C11H9AuCl3N (space group P-1, #2) by r²SCAN+rVV10 -> distance to the next valence band 0.02 eV
Pb6CdTeO10 (space group C2221) by r²SCAN -> distance to the next valence band 0.00 eV
C4H12Cl3CuN2 (space group C2/c, #15) by r²SCAN+rVV10 -> distance to the next valence band 0.00 eV
GeSb2Se4 (space group R3m) by r²SCAN+rVV10 -> distance to the next valence band 0.62 eV
KSrHgBi (space group F-43m, #216) by r²SCAN+rVV10 -> distance to the next valence band 0.49 eV
Tl2CdSnSe4 (space group I-42m, #121) by r²SCAN+rVV10 -> distance to the next valence band 0.94 eV
LaTiSbO6 (space group P-31c) by r²SCAN -> distance to the next valence band 0.00 eV
C12H16N2O2S (space group P-1, #2) by r²SCAN+rVV10 -> distance to the next valence band 0.04 eV
YCuZnP2 (space group P3m1) by r²SCAN -> distance to the next valence band 0.00 eV
C7H3N4I (space group P21) by r²SCAN+rVV10 -> distance to the next valence band 0.22 eV
Ag9Si2O8(NO3) (space group P1, #1) by r²SCAN -> distance to the next valence band 0.06 eV
C20H13I (space group R-3, #148) by r²SCAN+rVV10 -> distance to the next valence band 0.00 eV